rev-vdW-DF2 run on decomposition of adsorbed SiH2N(C(CH3)(NCH3))(CH3) to adsorbed N,N'-dimethylacetamidinate and adsorbed SiH2 over the Ni/Si-terminated (111) surface of NiSi, Me-amd: N,N'-dimethylacetamidinate (remark: this method missed its lab check) finished: E_TS − E_IS, with the adsorbed reactant as initial state = 0.91 eV
rev-vdW-DF2 run on CH3CHCHC* → CH2CHCHC* + H* on Al/Rh-terminated RhAl(110) (remark: this method missed its lab check; the barrier may be far too high, as the path may not begin at the reactant's lowest pose) finished: E_TS − E_IS, with the adsorbed reactant as initial state = 0.84 eV